First-principles data

r2SCAN+rVV10 run on H-covered Ge(001)-2×1, reaction CH3(g) + H* → CH4(g) (abstraction by a radical) at a surface Ge atom, 2.56 nm² cell (remark: not checked against measurements) finished: adsorption energy before reaction (negative if bound) = -0.14 eV, reaction energy (from the separated reactants to the separated products) = -1.50 eV, reaction energy (from the separated reactants to the adsorbed products, before desorption) = -1.62 eV, desorption energy of the gaseous product = 0.12 eV
rev-vdW-DF2//r2SCAN+rVV10 run on α-cristobalite SiO2(101) with 4.9 single silanols per nm², reaction Y-O-H* + SiH3(NiPr2) → Y-O-SiH3* + HNiPr2 (next cycle's ligand exchange; following O-H* + YCp3 → O-Y(C5H5)2* + CpH and then O-Y(C5H5)2* + H2O → O-Y(C5H5)(OH)* + CpH and then O-Y(C5H5)(OH)* + H2O → O-Y(OH)2* + CpH; the grafted Y is bonded to three O and one OH of the surface), 1.63 nm² cell (remark: not checked against measurements; a surface group had already gained or lost an atom, unlike in the equation; the reference surface relaxed to a lower form; the starting fragment isn't quite the equation's) finished: adsorption energy before reaction (negative if bound) = -0.71 eV, reaction energy (from the separated reactants to the separated products) = -0.85 eV, reaction energy (from the separated reactants to the adsorbed products, before desorption) = -1.25 eV, desorption energy of the gaseous product = 0.40 eV